Simulation summary

[PET-OMat-S (machine-learned potential)] Ti4TaCo3 (space group P4/mmm), +0.8% uniaxial strain along [110] (remark: without LO-TO splitting): highest-frequency Γ mode without LO–TO splitting = 302 1/cm
[revPBE0] PbSnS₂ (space group R3m) (remark: without LO-TO splitting): highest-frequency Γ mode without LO–TO splitting = 255 1/cm
[HSE06] Cd₂Hg₂ZnS₅ (space group I-4m2), -0.5% equibiaxial strain in (001) (remark: without LO-TO splitting): highest-frequency Γ mode without LO–TO splitting = 301 1/cm
[LDA] SrPdP (space group I4₁md) (remark: without LO-TO splitting): highest-frequency Γ mode without LO–TO splitting = 331 1/cm
[PBEsol] ordered PbSe₀.₅Te₀.₅ (space group P3m1), at 0.5 GPa (remark: without LO-TO splitting): highest-frequency Γ mode without LO–TO splitting = 142 1/cm
[r2SCAN] hcp Ru (space group P63/mmc), +3% uniaxial strain along [11-20] (remark: without LO-TO splitting): highest-frequency Γ mode without LO–TO splitting = 260 1/cm
[HSE06] BaIrRhO6 (space group P312), +0.5% uniaxial strain along [0001] (remark: without LO-TO splitting): highest-frequency Γ mode without LO–TO splitting = 724 1/cm
[PBEsol] YNiSiN (space group P4/nmm) (remark: without LO-TO splitting): highest-frequency Γ mode without LO–TO splitting = 823 1/cm